Computed values

GGA-PBEsol predicts that wurtzite GaN with Mg on 8.33% of the cation sites and Nb on 4.17% of the cation sites (stress-free, one quasi-random Ga42Mg4Nb2N48 cell, lowest unconstrained path found for polarization reversal in 48 formula units) (remark: not checked against measurements) has an activation barrier for ferroelectric switching of 104.2 meV per formula unit.
r2SCAN+rVV10 predicts that the ligand transfer Cl* + Si(CH3)3(NMe2) → NMe2* + SiCl(CH3)3, which hands NMe2 to a top Ni atom (originally bonded to 5 Cl) on NiCl2(10-14) (1.44 nm² cell) (remark: not checked against measurements) has a ΔE_ads before reaction (negative if bound) of -1.21 eV and an energy of reaction between the separated reactants and the separated products of -0.08 eV.
rev-vdW-DF2 predicts that Ge substituting for Te in free-standing monolayer 2H-MoTe2 (remark: a lower bound, as the guest's own compounds aren't counted; not checked against measurements) has a neutral defect formation energy (Mo-rich, Ge from diamond-structure Ge) of 1.21 eV and a neutral defect formation energy (Te-rich, Ge from diamond-structure Ge) of 1.47 eV.
HSE06//r2SCAN+rVV10 predicts that the reaction S(surface) + HCl(g) + 1/2 H2(g) → Cl(surface) + H2S(g) on single layer of MoS2 in which 5.7 S per nm² have been exchanged for Cl (1.40 nm² slab cell) (remark: not checked against measurements; a rebuilt layer, which a real surface needn't reach) has a coverage-averaged reaction energy, 0 → this coverage of 1.55 eV and an interval-averaged reaction energy (coverage from 2.9/nm² to the current coverage) of 1.38 eV.